Simulation summary

compound	space group	case	functional	remark	energy of substitution [eV]
PbGe7	Pmm2, no. 25	substitutional Sb on the Ge site (site 4 of 5), 1/28 substitution	LDA	doubtful: it includes the strain energy of another functional's geometry	0.63
FeAs2	Pnnm	Ir substituting for Fe, 1 in 8	MACE-MPA-0 (machine-learned potential)	-	-0.37
MgZn2O3	Cm, no. 8	substitutional La on the Mg site, 1/6 substitution	PET-OMat-S (machine-learned potential)	-	-0.46
SiGe7	P-43m	P substituting for Ge (next to 4 Ge), 1 in 56	LDA	doubtful: it includes the strain energy of another functional's geometry	0.23
HfMoC	P31m, no. 157	substitutional N on the C site (site 1 of 2), 1/9 substitution	vdW-DF	doubtful: it includes the strain energy of another functional's geometry	-1.40
AuGaAl	I-4m2, no. 119	substitutional Li on the Ga site, biaxial ε∥ = +4.5% on (001), doping level 1/8	PET-OMAD-S (machine-learned potential)	-	-0.24
Ge6Si	C2/m, no. 12	substitutional As on the Ge site (site 3 of 6), 1/36 substitution	PET-MAD-S 1.6 (machine-learned potential)	-	0.46
Hf3ZrC2N2	I4/mmm, no. 139	substitutional S on the N site, 1/8 substitution	MACE-MPA-0 (machine-learned potential)	-	1.91